First-principles data

* Ni4Fe5 in I4/mmm, No. 139: r²SCAN electrons per atom (filled shells, Fe 3d) 6.7, band centre from the Fermi level (filled shells, Fe 3d) -3.04 eV, electrons per atom (filled shells, Ni 3d) 8.8, band centre from the Fermi level (filled shells, Ni 3d) -2.32 eV
* AlIn2Ca8 in Immm, No. 71: r²SCAN nearest neighbours (Ca–Al) 3.17 Å, nearest neighbours (Ca–In) 3.36 Å, nearest neighbours (Ca–Ca) 3.43 Å
* ZrNa3F8 in Cmcm, No. 63: r²SCAN field gradient Vzz (Zr) -2.55 ×10²¹ V/m², field gradient's asymmetry (Zr) 0.38, quadrupole coupling size (Zr) 10.9 MHz, highest NQR line (Zr) 3.17 MHz
* AuPt5Mg6 in Cmmm, No. 65: r²SCAN permittivity at 633 nm (ε1) -8.4, permittivity at 633 nm (ε2) 17
* NaNiFeF6 in P-31c: r2SCAN+U nearest neighbours (Fe–F) 1.95 Å, nearest neighbours (Ni–F) 2.01 Å, nearest neighbours (Na–F) 2.32 Å
* MgCa3Te4 in Cmmm, No. 65: r2SCAN+rVV10 shifted to the HSE06 gap computed onset above band gap 0.65 eV, onset of direct absorption at 10 per μm 3.69 eV, direct absorption at 589 nm 0.00 per μm, efficiency of an ideal solar cell 0.5 μm thick by direct absorption 5.4 %
* AlGa2CuIr2Zr3 in Amm2, No. 38: r²SCAN mean Bader basin volume (Zr) 13.4 Å³, mean Bader basin volume (Ir) 25.5 Å³, mean Bader basin volume (Cu) 18.4 Å³, mean Bader basin volume (Ga) 16.6 Å³, mean Bader basin volume (Al) 9.6 Å³
* ScTiAs in I4/mmm: r²SCAN electrons per atom (filled shells, Sc 3d) 2.0, band centre from the Fermi level (filled shells, Sc 3d) -1.82 eV, electrons per atom (filled shells, Ti 3d) 3.0, band centre from the Fermi level (filled shells, Ti 3d) -1.55 eV, electrons per atom (filled shells, As 4s) 1.5, band centre from the Fermi level (filled shells, As 4s) -11.72 eV
* Ir4Fe3Cr in I4/mmm, No. 139: r²SCAN log moment slope with log volume 1.19, hydrostatic bulk modulus 238 GPa
* Ga8FeY2 in P4/mmm, No. 123: r²SCAN plasma frequency 3.67 eV, rms Fermi velocity 5.45 ×10⁵ m/s, resistivity times mean free path 21.5 ×10⁻¹⁶ Ω m², lowest plasma frequency 3.55 eV, highest plasma frequency 3.72 eV, resistivity times mean free path along best axis 20.7 ×10⁻¹⁶ Ω m²
* NbVPd2 in P4/mmm: r²SCAN electrons per atom (filled shells, Nb 4d) 4.3, band centre from the Fermi level (filled shells, Nb 4d) -2.38 eV, electrons per atom (filled shells, V 3d) 3.8, band centre from the Fermi level (filled shells, V 3d) -1.46 eV, electrons per atom (filled shells, Pd 4d) 9.1, band centre from the Fermi level (filled shells, Pd 4d) -3.83 eV
* AgPS2 in C2/c, No. 15: r²SCAN elastic constant (C11) 54.5 GPa, elastic constant (C12) 23.6 GPa, elastic constant (C13) 25.3 GPa, elastic constant (C22) 33.3 GPa, elastic constant (C23) 12.3 GPa, elastic constant (C33) 27.7 GPa
* AlSmO3 in Pnma, No. 62: r²SCAN bulk over shear modulus 1.60, longitudinal sound speed 7.14 km/s, transverse sound speed 4.17 km/s, mean sound speed 4.62 km/s, Debye temperature 630 K, minimum lattice thermal conductivity 1.8 W/(m K); vs measured: longitudinal speed of sound = 6.74 km/s (perovskite structure, polycrystal), transverse speed of sound = 3.93 km/s (perovskite structure, polycrystal)
* SnInPt in F-43m, No. 216: r²SCAN mean Bader charge (Pt) -1.33 e, mean Bader charge (In) 0.73 e, mean Bader charge (Sn) 0.60 e
* Ga2IrRuCa in P4/nmm, No. 129, 99Ru Mössbauer spectrum: r²SCAN isomer shift against Ru metal (Ru) -0.33 mm/s, quadrupole coupling (Ru) 0.06 mm/s, field gradient Vzz (Ru) 0.81 ×10²¹ V/m², field gradient's asymmetry (Ru) 0.00
* InNiLa3S7 in P6_3, No. 173: r²SCAN electron density of states mass 8.6 m_e, effective density of conduction states at 300 K 6.3e+20 per cm³, distance to the next conduction band of its spin 0.00 eV, hole mass 3.4 m_e, hole density of states mass 10 m_e, effective density of valence states at 300 K 7.9e+20 per cm³